Calculated properties

## La3O3Se (R-3)
DFT-r2SCAN results
density: 5.894 g/cm³
mean distance to the nearest neighbour: 2.513 Å
lattice constant a: 7.048 Å
lattice constant c: 21.37 Å
mean distance from the Se site to its 6 nearest neighbours: 3.121 Å

## Mo3Nb2Ti4 (P-3m1)
DFT-r2SCAN results
density: 7.435 g/cm³
mean distance to the nearest neighbour: 2.567 Å
lattice constant a: 4.660 Å
lattice constant c: 7.898 Å
mean distance from the Ti site to its 8 nearest neighbours: 2.797 Å

## AsBiCa2Cd (Cmc2_1)
DFT-HSE06 results
density: 5.615 g/cm³
mean distance to the nearest neighbour: 2.926 Å
lattice constant a: 4.503 Å
lattice constant b: 17.63 Å
lattice constant c: 7.099 Å
mean distance from the As site to its 8 nearest neighbours: 3.041 Å

## Pb3SSe2 (C2/m), C2/m order
DFT-HSE06 results
density: 7.906 g/cm³
mean distance to the nearest neighbour: 3.020 Å
lattice constant a: 7.471 Å
lattice constant b: 12.95 Å
lattice constant c: 7.476 Å
β of the conventional cell: 109.5 °

## As2Li3Lu (P-3m1)
DFT-r2SCAN results
density: 5.695 g/cm³
mean distance to the nearest neighbour: 2.594 Å
lattice constant a: 4.177 Å
lattice constant c: 6.671 Å
mean distance from the Lu site to its 14 nearest neighbours: 3.166 Å

## HgAl2Te4 (P-42m)
DFT-HSE06 results
density: 5.549 g/cm³
mean distance to the nearest neighbour: 2.673 Å
lattice constant a: 5.986 Å
lattice constant c: 6.389 Å
mean distance from the Hg site to its 4 nearest neighbours: 2.825 Å
observed: a = 6, c = 6.05 Å; HgAl2Te4 (phase not stated): density = 5.81 g/cm³ (defect chalcopyrite structure uncertain)

## P2W (I4/mcm)
DFT-r2SCAN results
density: 9.333 g/cm³
mean distance to the nearest neighbour: 2.339 Å
lattice constant a: 5.562 Å
lattice constant c: 5.654 Å
mean distance from the P site to its 5 nearest neighbours: 2.499 Å
observed: P2W (α, C2/m): density = 9.3 g/cm³

## Re4SiTi3 (Pmmm)
DFT-r2SCAN results
density: 13.09 g/cm³
mean distance to the nearest neighbour: 2.621 Å
lattice constant a: 3.127 Å
lattice constant b: 4.302 Å
lattice constant c: 8.643 Å
mean distance from the Ti site to its 8 nearest neighbours: 2.676 Å